Calculated properties

Calculations on the (100) facet of HfNb4N5 in I4/m (7.0 Å film) with HISS yield a work function of 3.06 eV.